Computed values

[transition-state theory on rev-vdW-DF2//r2SCAN+rVV10 (no better than guessing on published processes)] bare Mo(110) surface relative to amorphous SiO2 with 4.1 OH nm⁻², initial uptake of Mo(CO)6 after the inhibitor methanesulfonic acid (100 Pa; a full layer wherever it stays), P_prec = 10 Pa (remark: this method missed its lab check on sticking probabilities; first steps on ideal surfaces, not a film's selectivity; one patch of a glass that a learned potential made; the slab has a lower form; this approach missed its lab check on selectivity; uptake on Mo(110) may be too low): orders of magnitude by which uptake on Mo(110) is faster than on SiO2 at 150 °C = -2.3
[r2SCAN + Boltzmann transport with a constant relaxation time] La5Ni6In11 [Cmmm], after r2SCAN structural relaxation, unit cell with c < a < b (remark: this method missed its lab check on Hall coefficients for a constant mean free path; so anisotropic that a polycrystal's value can lie far from the mean): weak-field ordinary Hall coefficient at 295 K with the magnetic field along the a axis = -1.04 ×10⁻¹⁰ m³/C, ordinary R_H at 295 K (H ∥ b, low-field limit, negative if electron-like) = 16.0 ×10⁻¹⁰ m³/C, ordinary Hall coefficient R_0 in the low-field limit (T = 295 K, H ∥ c, negative for electrons) = -1.74 ×10⁻¹⁰ m³/C, low-field ordinary Hall constant at 295 K, averaged over field directions (positive if hole-like) = 4.40 ×10⁻¹⁰ m³/C